[rVV10] cristobalite-type boron phosphate: calculated band gap = 6.98 eV
[LAK] Al2Co3Si3O12 [Ia-3d]: spin moment of Co = 2.67 μB
[AM05] K2Zn(CN)4 [Fd-3m]: lattice constant a = 12.648 Å; vs observed: a = 12.54 Å (spinel)
[HISS] strontium digermanide [P-3m1], at the r2SCAN geometry: calculated band gap = 0.00 eV